Q: What does mBEEF give for Mn2FeAs (F-43m) (remark: doubtful)?
A: The net moment is 0.75 μB per atom.

Q: What does PBEsol give for Ta2Nb2SiC2 (R3m) (-1.2% biaxial strain in the (0001) plane) (remark: doubtful)?
A: The energy relative to the unstrained cell is 4.547 meV/atom.

Q: What does r2SCAN give for YCo2Sb2 (I4/mmm)?
A: The longitudinal speed of sound in a polycrystal is 4.590 km/s, the transverse speed of sound in a polycrystal is 2.321 km/s and the elastic Debye temperature is 288.9 K.

Task: estimate the GLLB-SC result for Pb3CdSeTe3 (Cm) ((001) in-plane biaxial strain of +3%, no out-of-plane cell relaxation).
Answer: mean electron mass 0.24 electron masses

Q: What does PBEsol give for Co2Fe3Ni2 (R3m)?
A: The net moment is 1.23 μB per atom.

Q: What does HSEsol give for TiNb4 (C2/m)?
A: The calculated band gap is 0.00 eV.

Q: What does rMGGAC give for ordered CsAl0.5Ga0.5C2O6 (P-1)?
A: The calculated band gap is 5.27 eV.

Q: What does HSE06 give for ordered PbZn0.5Hg0.5Te2 (P2/m) (P = 1.5 GPa)?
A: The density of states within about 0.2 eV of the Fermi level is 0.143 states/eV per atom.

Q: What does r2SCAN give for Pt5Si2 (C2/c)?
A: The density of states within about 0.4 eV of the Fermi level is 0.346 states/eV per atom.

Task: estimate the r2SCAN result for InGaSb2 (P4/mmm) (+1% uniaxial strain along [110]) (remark: doubtful: the k-mesh, or the interpolation on it, may be too coarse).
Answer: energy relative to the unstrained cell 0.937 meV/atom and uniaxial stress, positive in tension 1.032 GPa

Q: What does r²SCANh give for NaZn2AlSe4 (Ama2) (remark: doubtful: it includes the strain energy of another functional's geometry)?
A: The energy relative to the I-42m order is 59.85 meV/atom.

Task: estimate the PBEsol result for Cs2MgIBr3 (Immm) (at 1.5 GPa).
Answer: onset of strong absorption (10 per μm) 4.902 eV, reflectance at 589 nm 10.89 %, refractive index at 589 nm 1.985, extinction coefficient at 589 nm 0.000, refractive index at 193 nm 2.462 and extinction coefficient at 193 nm 0.973